compound; case; method; remark; quadrupole coupling C_Q of ⁶⁷Zn [MHz]
amorphous InGaZnO4 of low density (4.75 g/cm³); "Zn atom (bonded to 3 O; 3.86 Å from the defect) at an O vacancy (charge 0; the missing O was bonded to 1 In, 1 Ga and 1 Zn; nearest metals In at 1.5 Å, Zn at 1.7 Å, Ga at 2.7 Å, Zn at 2.9 Å and Zn at 3.5 Å)"; HSE06 on r2SCAN geometries; "such values missed their lab check; a learned potential made the glass; includes a lasting rearrangement of the glass"; 58.6